Calculated properties

GGA-PBEsol predicts that a Bi-for-Ca substitution in calcium copper oxide (CaCuO2) (No. 123) (on 1 of 8 sublattice sites) has a substitution energy E_sub of 3.93 eV.
SevenNet-0 (machine-learned potential) gives Rh substituting for Re in ReSTe (F-43m) (1 in 16) (remark: doubtful) a substitution energy E_sub of 0.12 eV.
vdW-DF2 predicts that Sb substituting for Ge in Sr2ZrGeO6 (Fm-3m) (1 in 4) has a substitution energy E_sub of 2.64 eV.
HSE06 predicts that P substituting for S in AgCu2TiS4 (I-42m) (1 in 16) has a substitution energy E_sub of 0.57 eV.
rMS-RPBEl gives a Te-for-Se substitution in yttrium selenide (Y3Se2) (No. 164) (on 1 of 14 sublattice sites) (remark: doubtful: it includes the strain energy of another functional's geometry) a substitution energy E_sub of 1.01 eV.
GGA-PBEsol predicts that a S-for-Se substitution in calcium lanthanum selenide (CaLaSe2) (No. 141) (on 1 of 16 sublattice sites) has a substitution energy E_sub of -0.32 eV.
MS0 predicts that a P-for-O substitution (site 3 of 5) in magnesium chromate (No. 12) (on 1 of 32 sublattice sites) (remark: doubtful: it includes the strain energy of another functional's geometry) has a substitution energy E_sub of 2.55 eV.
GGA-PBEsol predicts that a Ga-for-In substitution in B2 RhIn (on 1 of 16 sublattice sites) has a substitution energy E_sub of -0.26 eV.
r²SCAN+rVV10 gives a Mg-for-Zn substitution (next to 4 Se) in HgZn3Se2Te2 (No. 156) (on 1 of 12 sublattice sites) a substitution energy E_sub of -1.37 eV.
r²SCAN predicts that a Si-for-Ga substitution in Ca-Ag-Ga compound CaAg3Ga2 (No. 191) (on 1 of 12 sublattice sites) has a substitution energy E_sub of 0.60 eV.
r²SCAN predicts that a Cd-for-Sc substitution in sodium hexafluoroscandate (No. 14) (on 1 of 4 sublattice sites) has a substitution energy E_sub of 10.44 eV.
r²SCAN predicts that a Pt-for-Ir substitution (9-fold site) in Ir-Sn compound Ir5Sn7 (No. 107) (on 1 of 15 sublattice sites) has a substitution energy E_sub of -0.34 eV.